DFT results

Task: estimate the DFT-r2SCAN result for Ge₂B₂O₅ (#1) (at 600 K).
Answer: lattice thermal conductivity (a) 1.4 W/(m K), lattice thermal conductivity (b) 1.3 W/(m K) and lattice thermal conductivity (c) 2.3 W/(m K)

Task: estimate the DFT-r2SCAN result for MgCa₂P₂ (#36) (at 300 K).
Answer: lattice thermal conductivity (a) 4.8 W/(m K), lattice thermal conductivity (b) 3.0 W/(m K) and lattice thermal conductivity (c) 3.8 W/(m K)

Task: estimate the DFT-r2SCAN result for ZrO₂ (#29) (at 600 K).
Answer: lattice thermal conductivity 4.5 W/(m K), isotopically pure lattice thermal conductivity 4.5 W/(m K), lattice thermal conductivity in 100 nm grains 3.8 W/(m K), lattice thermal diffusivity 1.3 mm²/s, isochoric heat capacity 3.36 MJ/(m³ K) and heat capacity weighted anharmonic linewidth percent of frequency 4.2

Q: What does DFT-r2SCAN give for Be₂ZnS₃ (#43) (at 300 K)?
A: The lattice thermal conductivity is 20 W/(m K), the isotopically pure lattice thermal conductivity is 20 W/(m K), the lattice thermal conductivity in 100 nm grains is 5.8 W/(m K), the lattice thermal diffusivity is 9.6 mm²/s, the isochoric heat capacity is 2.05 MJ/(m³ K) and the heat capacity weighted anharmonic linewidth percent of frequency is 0.58.

Task: estimate the DFT-r2SCAN result for PbCl2-type ThS2 (Pnma) (at 600 K).
Answer: lattice thermal conductivity (a) 1.4 W/(m K), lattice thermal conductivity (b) 1.3 W/(m K) and lattice thermal conductivity (c) 1.1 W/(m K)

Task: estimate the r2SCAN+U result for Mn₂CdO₄ (#141) (at 600 K).
Answer: lattice thermal conductivity 4.5 W/(m K), isotopically pure lattice thermal conductivity 4.5 W/(m K), lattice thermal conductivity in 100 nm grains 3.8 W/(m K), lattice thermal diffusivity 1.4 mm²/s, isochoric heat capacity 3.22 MJ/(m³ K) and heat capacity weighted anharmonic linewidth percent of frequency 4.2

Task: estimate the r2SCAN+rVV10 result for MnSrGe (#129) (at 600 K).
Answer: lattice thermal conductivity 3.1 W/(m K), isotopically pure lattice thermal conductivity 3.1 W/(m K), lattice thermal conductivity in 100 nm grains 2.5 W/(m K), lattice thermal diffusivity 1.8 mm²/s, isochoric heat capacity 1.73 MJ/(m³ K) and heat capacity weighted anharmonic linewidth percent of frequency 1.8

Task: estimate the DFT-r2SCAN result for ScGaAl2O6 (C2/c) (at 600 K).
Answer: lattice thermal conductivity (a) 3.8 W/(m K), lattice thermal conductivity (b) 4.0 W/(m K) and lattice thermal conductivity (c) 6.1 W/(m K)

Q: What does DFT-r2SCAN give for VCr₂S₄ (#8) (at 600 K)?
A: The lattice thermal conductivity is 5.4 W/(m K), the isotopically pure lattice thermal conductivity is 5.4 W/(m K), the lattice thermal conductivity in 100 nm grains is 3.9 W/(m K), the lattice thermal diffusivity is 2.2 mm²/s, the isochoric heat capacity is 2.42 MJ/(m³ K) and the heat capacity weighted anharmonic linewidth percent of frequency is 1.8.

Task: estimate the r2SCAN+rVV10 result for CrSb₂S₆ (#12) (at 300 K) (remark: metallic, and in good metals electrons carry most of the heat; the lattice part leaves out scattering by electrons, so may be too high).
Answer: lattice thermal conductivity (a) 5.0 W/(m K), lattice thermal conductivity (b) 11 W/(m K) and lattice thermal conductivity (c) 4.0 W/(m K)

Q: What does DFT-r2SCAN give for Tm₂Na₂B₂TeO₁₀ (#14) (at 600 K)?
A: The lattice thermal conductivity is 1.9 W/(m K), the isotopically pure lattice thermal conductivity is 1.9 W/(m K), the lattice thermal conductivity in 100 nm grains is 1.7 W/(m K), the lattice thermal diffusivity is 0.61 mm²/s, the isochoric heat capacity is 3.13 MJ/(m³ K) and the heat capacity weighted anharmonic linewidth percent of frequency is 5.1.

Task: estimate the DFT-r2SCAN result for half-Heusler PtHoSb (at 300 K).
Answer: lattice thermal conductivity 6.2 W/(m K), isotopically pure lattice thermal conductivity 6.3 W/(m K), lattice thermal conductivity in 100 nm grains 4.2 W/(m K), lattice thermal diffusivity 3.6 mm²/s, isochoric heat capacity 1.72 MJ/(m³ K) and heat capacity weighted anharmonic linewidth percent of frequency 0.83

Q: What does r2SCAN+U give for RuMnCaO₆ (#149) (at 300 K) (remark: metallic, and in good metals electrons carry most of the heat; the lattice part leaves out scattering by electrons, so may be too high)?
A: The lattice thermal conductivity (a) is 6.3 W/(m K), the lattice thermal conductivity (b) is 6.3 W/(m K) and the lattice thermal conductivity (c) is 3.1 W/(m K).

Q: What does DFT-r2SCAN give for MgSiO3 (Pbcn) (at 600 K)?
A: The lattice thermal conductivity is 3.2 W/(m K), the isotopically pure lattice thermal conductivity is 3.3 W/(m K), the lattice thermal conductivity in 100 nm grains is 3.0 W/(m K), the lattice thermal diffusivity is 0.96 mm²/s, the isochoric heat capacity is 3.35 MJ/(m³ K) and the heat capacity weighted anharmonic linewidth percent of frequency is 3.6.

Q: What does r2SCAN+rVV10 give for GaBa₂SbO (#11) (at 600 K)?
A: The lattice thermal conductivity is 1.2 W/(m K), the isotopically pure lattice thermal conductivity is 1.2 W/(m K), the lattice thermal conductivity in 100 nm grains is 1.0 W/(m K), the lattice thermal diffusivity is 0.89 mm²/s, the isochoric heat capacity is 1.37 MJ/(m³ K) and the heat capacity weighted anharmonic linewidth percent of frequency is 3.9.

Task: estimate the DFT-r2SCAN result for Bi₂PdFeZr₂ (#122) (at 600 K).
Answer: lattice thermal conductivity 3.2 W/(m K), isotopically pure lattice thermal conductivity 3.2 W/(m K), lattice thermal conductivity in 100 nm grains 2.3 W/(m K), lattice thermal diffusivity 1.7 mm²/s, isochoric heat capacity 1.93 MJ/(m³ K) and heat capacity weighted anharmonic linewidth percent of frequency 1.5

Q: What does DFT-r2SCAN give for Zr₂N₂Se (#194) (at 300 K)?
A: The lattice thermal conductivity is 18 W/(m K), the isotopically pure lattice thermal conductivity is 20 W/(m K), the lattice thermal conductivity in 100 nm grains is 12 W/(m K), the lattice thermal diffusivity is 8.5 mm²/s, the isochoric heat capacity is 2.16 MJ/(m³ K) and the heat capacity weighted anharmonic linewidth percent of frequency is 0.87.

Q: What does DFT-r2SCAN give for FeCu₄Ge₂S₇ (#5) (at 300 K)?
A: The lattice thermal conductivity (a) is 7.4 W/(m K), the lattice thermal conductivity (b) is 7.0 W/(m K) and the lattice thermal conductivity (c) is 7.2 W/(m K).

Task: estimate the r2SCAN+rVV10 result for In₂Se₅ (#9) (at 300 K).
Answer: lattice thermal conductivity 1.0 W/(m K), isotopically pure lattice thermal conductivity 1.0 W/(m K), lattice thermal conductivity in 100 nm grains 0.84 W/(m K), lattice thermal diffusivity 0.72 mm²/s, isochoric heat capacity 1.43 MJ/(m³ K) and heat capacity weighted anharmonic linewidth percent of frequency 2.4

Q: What does DFT-r2SCAN give for Fe2SeS3 (Pm) (at 300 K)?
A: The lattice thermal conductivity is 28 W/(m K), the isotopically pure lattice thermal conductivity is 31 W/(m K), the lattice thermal conductivity in 100 nm grains is 17 W/(m K), the lattice thermal diffusivity is 11 mm²/s, the isochoric heat capacity is 2.46 MJ/(m³ K) and the heat capacity weighted anharmonic linewidth percent of frequency is 0.23.

Task: estimate the DFT-r2SCAN result for CrZn₂N₃ (#36) (at 600 K).
Answer: lattice thermal conductivity (a) 10 W/(m K), lattice thermal conductivity (b) 10 W/(m K) and lattice thermal conductivity (c) 11 W/(m K)

Task: estimate the r2SCAN+rVV10 result for MgSb₂Se₄ (#12) (at 600 K).
Answer: lattice thermal conductivity 1.1 W/(m K), isotopically pure lattice thermal conductivity 1.1 W/(m K), lattice thermal conductivity in 100 nm grains 0.95 W/(m K), lattice thermal diffusivity 0.77 mm²/s, isochoric heat capacity 1.45 MJ/(m³ K) and heat capacity weighted anharmonic linewidth percent of frequency 6.8

Task: estimate the DFT-r2SCAN result for RuBiTe (#14) (at 300 K).
Answer: lattice thermal conductivity 11 W/(m K), isotopically pure lattice thermal conductivity 11 W/(m K), lattice thermal conductivity in 100 nm grains 5.0 W/(m K), lattice thermal diffusivity 6.5 mm²/s, isochoric heat capacity 1.67 MJ/(m³ K) and heat capacity weighted anharmonic linewidth percent of frequency 0.42

Q: What does r2SCAN+U give for Ti₂CaO₄ (#63) (at 300 K)?
A: The lattice thermal conductivity (a) is 14 W/(m K), the lattice thermal conductivity (b) is 11 W/(m K) and the lattice thermal conductivity (c) is 11 W/(m K).